First-principles data

We ran rVV10 on NbTe2Br2 in P-1 (+3% biaxial strain in the (001) plane) and found that its energy relative to the unstrained cell is 13.61 meV/atom and its mean in-plane stress, positive in tension is 2.296 GPa.
When HfMoVN3 in Imm2 is calculated with TM, the density of states within about 0.2 eV of the Fermi level is 0.547 states/eV per atom.
We ran GGA-PBEsol on orthorhombic ReCoB2 in Amm2 and found that its lowest optical phonon at the zone centre (negative if imaginary) is 139.6 cm⁻¹.
We ran PET-OMat-S (machine-learned potential) on tetragonal Hf3RuCd2 in P4/mmm and found that its volume is 20.0 Å³ per atom.